First-principles data

- Janus MoSSe homobilayer with atomic sequence S-Mo-Se-Se-Mo-S and stacking sequence AbA BcB from bottom to top, εxx = εyy = +4%, atomic planes listed from the bottom, A/B/C for anions and a/b/c for cations: rev-vdW-DF2 (remark: not checked against measurements; sensitive to the choice of valence shells) perpendicular distance between facing atomic planes of neighbouring layers 3.131 Å